Calculated properties

Formula, System, Functional, Remark, "Infrared intensity I_⊥ (per cell, field perpendicular to the surface plane) [km/mol]"
OH-terminated α-cristobalite SiO2(101) with 4.9 single Si-OH groups per nm², "band of the rock of CH3 bonded to Si (mixed with the antisymmetric Si-C stretch of CH3 bonded to Si; the 3rd highest in wavenumber of 3 such; 2 modes per cell) at the reacting site before the step O-SiMe3* + ZrCl4 → O-ZrCl3* + SiMe3Cl (earlier: SiMe3(NMe2) binds at O-H and loses NMe2 as HNMe2), 1.6 nm² per periodic cell", r2SCAN+rVV10, "not checked against measurements; less sure, as it couples to atoms that were held", 0.1